Computed values

LiW$_{3}$O$_{9}$F (Cc) / DFT-r2SCAN / mean atomic volume: 12.7 Å³ per atom
ZnNi$_{12}$O$_{6}$(OH)$_{8}$F$_{6}$ (C2/m) / r2SCAN+U (remark: the magnetic order is undecided) / net magnetization: 0.20 Bohr magnetons per atom
W$_{5}$ReSi$_{12}$ (Cmme), (001) slab / DFT-r2SCAN (remark: on (001), nearest to Re) / dissociative adsorption barrier of gas-phase H$_{2}$ (r2SCAN): 0.08 eV
potassium orthovanadate (P2$_{1}$3) / r2SCAN+U / calculated density: 2.73 g cm⁻³ / energy above the lowest-energy combination of other phases: 17 meV per atom